Simulation summary

Crystal  Space group  Case  Theory  Shortest Cr–O separation, defect charge +1 [Å]  off-centre displacement of the Cr atom at charge +1 [Å]  Shortest Cr–O separation, defect charge 0 [Å]  off-centre displacement of the Cr atom at charge 0 [Å]  Shortest Cr–O separation, defect charge -1 [Å]  off-centre displacement of the Cr atom at charge -1 [Å]
Aurivillius-phase strontium bismuth tantalum oxide  Cmc2_1  Cr atom occupying a Ta lattice site  HSE06 hybrid DFT  1.61  0.23  1.59  0.13  1.73  0.02